Simulation summary

cubic La2O3 [Ia-3], interstitial Ru / r2SCAN with HSE06 band edges (remark: a lower state may be missing; a further charge may be stable) / upper limit of the stable charge-state range: 5 e / lowest stable defect charge state: 0.00 e
indium aluminum phosphide (InAl3P4) [P-43m], tin at the phosphorus position, an ordered alloy / HSE (remark: a charge may not be stable; not checked against measurements) / upper limit of the stable charge-state range: 2 e
orthorhombic lead zirconate, lithium at the lead position, on the 4g site with 4 O neighbours at a mean 2.50 Å / HSE (remark: not checked against measurements) / upper limit of the stable charge-state range: 3 e / lowest stable defect charge state: -1 e
α-quartz germanium dioxide [P3121], niobium at the germanium position / DD-RSH-CAM (remark: this method missed its lab check) / upper limit of the stable charge-state range: 1 e / lowest stable defect charge state: -1 e
magnesium zinc selenide (MgZnSe2) [P-4m2], titanium at the zinc position, an ordered alloy / DD-RSH-CAM (remark: this method missed its lab check) / upper limit of the stable charge-state range: 2 e / lowest stable defect charge state: 0.00 e
rhombohedral bismuth selenide [R-3m], manganese at the bismuth position / DD-RSH-CAM (remark: a further charge may be stable; this method missed its lab check) / upper limit of the stable charge-state range: 0.00 e / lowest stable defect charge state: -1 e
B3 aluminum antimonide, lithium at the aluminum position / DD-RSH-CAM (remark: a further charge may be stable) / upper limit of the stable charge-state range: 0.00 e / lowest stable defect charge state: -2 e
zinc-blende gallium antimonide, ruthenium at an interstitial site / r2SCAN+rVV10 with HSE06 band edges (remark: a lower state may be missing; a charge may not be stable; the guest may have taken a host atom's site) / upper limit of the stable charge-state range: 2 e
Zn2SnO4 [P4122], Mg on Sn's site / HSE (remark: a charge may not be stable; the carriers may be the host's own) / upper limit of the stable charge-state range: 2 e
3C-silicon carbide [F-43m], boron at the silicon position / DD-RSH-CAM (remark: a further charge may be stable; this method missed its lab check) / upper limit of the stable charge-state range: 0.00 e / lowest stable defect charge state: -1 e
zinc-blende boron phosphide [F-43m], platinum at an interstitial site / r2SCAN with HSE06 band edges (remark: a lower state may be missing; a further charge may be stable; a charge may not be stable) / upper limit of the stable charge-state range: 2 e
Mg3CdTe4 [P-43m], Na on Mg's site, an ordered alloy / r2SCAN+rVV10 with HSE06 band edges (remark: a further charge may be stable; this method missed its lab check) / upper limit of the stable charge-state range: 0.00 e / lowest stable defect charge state: -1 e
2H-molybdenum diselenide, rhodium at the molybdenum position / r2SCAN+rVV10 with HSE06 band edges (remark: a further charge may be stable) / upper limit of the stable charge-state range: 1 e / lowest stable defect charge state: -1 e
rock-salt lead sulfide, iodine at the sulfur position / DD-RSH-CAM (remark: a further charge may be stable; this method missed its lab check) / upper limit of the stable charge-state range: 1 e / lowest stable defect charge state: 0.00 e
cubic scandium oxide, cerium at the scandium position, on the 8a site with 6 O neighbours at a mean 2.12 Å / HSE (remark: not checked against measurements) / upper limit of the stable charge-state range: 1 e / lowest stable defect charge state: 0.00 e
rock-salt lead selenide, tungsten at the lead position / DD-RSH-CAM (remark: a charge may not be stable; a further charge may be stable; this method missed its lab check) / upper limit of the stable charge-state range: 4 e